Task: estimate the HISS+SOC result for the barium gold arsenide Ba<sub>2</sub>AuAs (Fm-3m).
Answer: lowest zone-center optical phonon frequency (negative if imaginary) 56.43 cm^-1